{"compound": "In₃Ti₃Sc(101̄0)", "space_group": "P6₃/m", "system": "film thickness 14.2 Å", "method": "DFT-PBEsol", "E_vac − EF [eV]": 3.7}
{"compound": "InSbTe₂(101̄0)", "space_group": "R3̄m", "system": "film thickness 3.8 Å", "method": "HISS", "E_vac − EF [eV]": 5.0}
{"compound": "AlCoNb(100)", "space_group": "Pnma", "system": "film thickness 12.1 Å", "method": "DFT-PBEsol", "E_vac − EF [eV]": 4.4}
{"compound": "Pt₂Hf₃Sc(110)", "space_group": "Pmc2₁", "system": "film thickness 7.9 Å", "method": "DFT-PBEsol", "E_vac − EF [eV]": 3.4}
{"compound": "FeCaC(100)", "space_group": "P4/nmm", "system": "film thickness 12.0 Å", "method": "optB86b-vdW", "E_vac − EF [eV]": 3.5}
{"compound": "ScCo6Ge6", "space_group": "P6/mmm", "system": "(10-11) surface, 11.3 Å film", "method": "HISS", "E_vac − EF [eV]": 5.1}
{"compound": "Ca4IrPt", "space_group": "C2/c", "system": "(001) surface, 5.2 Å film", "method": "MS-PBEl", "E_vac − EF [eV]": 2.4}
{"compound": "Sn5S6Se4", "system": "As substituting for S (site 2 of 3) in a sheet, 1 in 12", "method": "DFT-r2SCAN", "E_vac − EF [eV]": 6.3}
{"compound": "Ti2TaNbN4", "space_group": "I4/mmm", "system": "(100) surface, 6.5 Å film", "method": "DFT-HSE06", "E_vac − EF [eV]": 2.5}
{"compound": "AuMgSr(001)", "space_group": "Pnma", "system": "film thickness 8.9 Å", "method": "MS1", "E_vac − EF [eV]": 2.4}
{"compound": "Rh₃Ti₂(001)", "space_group": "I4/mmm", "system": "film thickness 14.9 Å", "method": "rMS-RPBEl", "E_vac − EF [eV]": 4.0}
{"compound": "Hf5ZrRu6", "space_group": "Cmmm", "system": "(010) surface, 13.6 Å film", "method": "optB88-vdW", "E_vac − EF [eV]": 4.7}
{"compound": "Hf2PtGe2", "space_group": "C2/m", "system": "(010) surface, 8.1 Å film", "method": "DFT-r2SCAN", "E_vac − EF [eV]": 4.5}
{"compound": "PtBa₂", "system": "(11-20) film, approx. thickness 9 Å, Pd instead of the outermost Pt", "method": "DFT-r2SCAN", "E_vac − EF [eV]": 2.2}
{"compound": "Ru₂ScKO₆(100)", "space_group": "Imm2", "system": "film thickness 8.4 Å", "method": "BEEF-vdW", "remark": "doubtful: the run may have ended in a false, metastable or unconverged electronic or spin state", "E_vac − EF [eV]": 4.8}
{"compound": "Au₅MgSr(100)", "space_group": "I4̄m2", "system": "film thickness 14.3 Å", "method": "mBEEF", "E_vac − EF [eV]": 4.6}
{"compound": "Ag₃Pt(010)", "space_group": "C2/m", "system": "film thickness 4.2 Å", "method": "DFT (LDA)", "E_vac − EF [eV]": 4.7}
{"compound": "ZrPdAs₂(100)", "space_group": "P4/nmm", "system": "film thickness 3.9 Å", "method": "optB88-vdW", "E_vac − EF [eV]": 4.6}
{"compound": "Ir₃V(101̄0)", "space_group": "P6₃/mmc", "system": "film thickness 9.4 Å", "method": "HSE12s", "E_vac − EF [eV]": 5.2}
{"compound": "Pd₆Ba₂GeAs(112̄0)", "space_group": "R3̄m", "system": "film thickness 10.0 Å", "method": "DFT-r2SCAN", "E_vac − EF [eV]": 3.8}
{"compound": "Cu₅Rh", "system": "(010) film, approx. thickness 7 Å, Ni instead of the outermost Cu", "method": "DFT-r2SCAN", "remark": "doubtful", "E_vac − EF [eV]": 4.9}
{"compound": "Sn₃Pt₂Sc₃(101̄0)", "space_group": "P6̄2m", "system": "film thickness 6.4 Å", "method": "DFT-PBEsol", "E_vac − EF [eV]": 3.9}
{"compound": "PdCa₃", "system": "(010) film, approx. thickness 10 Å, Ba instead of the outermost Ca", "method": "DFT-HSE06", "remark": "doubtful: this k-mesh is coarse for a metal", "E_vac − EF [eV]": 2.3}
{"compound": "Hf3Co2Cu", "space_group": "P4/mmm", "system": "(110) surface, 8.9 Å film", "method": "DFT-PBEsol", "E_vac − EF [eV]": 4.0}
{"compound": "CuBaSe₂", "system": "(001) film, approximately 9 Å thick, indexed in the ordered unit cell, with Te on the outermost Se sites", "method": "DFT-HSE06", "E_vac − EF [eV]": 5.7}
{"compound": "GaIn₄Te₅(010)", "space_group": "Immm", "system": "film thickness 12.3 Å", "method": "HISS", "E_vac − EF [eV]": 4.6}
{"compound": "Pb₃Ba(0001)", "space_group": "R3̄m", "system": "film thickness 5.7 Å", "method": "DFT-r2SCAN", "E_vac − EF [eV]": 2.6}
{"compound": "AlB2-type Ga₂Ba(112̄0)", "system": "film thickness 17.5 Å", "method": "DFT-PBEsol", "E_vac − EF [eV]": 3.2}
{"compound": "Pd₄SrSi₄", "system": "(100) film, approximately 8 Å thick, indexed in the ordered unit cell, with Cu on the outermost Pd sites", "method": "SG4", "E_vac − EF [eV]": 4.2}
{"compound": "ZnSn2Bi", "space_group": "R3m", "system": "(11-20) surface, 8.7 Å film", "method": "DFT-PBEsol", "E_vac − EF [eV]": 4.1}
{"compound": "NiCoRu(100)", "space_group": "C2/m", "system": "film thickness 5.2 Å", "method": "HISS", "remark": "doubtful", "E_vac − EF [eV]": 3.7}
{"compound": "Mn₃VTe₈", "system": "sheet", "method": "DFT-HSE06", "E_vac − EF [eV]": 5.2}